We ran RPBE on N on a lattice site paired with Bi on a lattice site in germanium-I (at the measured lattice, charge 0, C3v symmetry) and found that its ⟨d(N–Ge)⟩ (defect N, 3 neighbors, 64-site cell, 1 k-point) is 1.980 angstrom.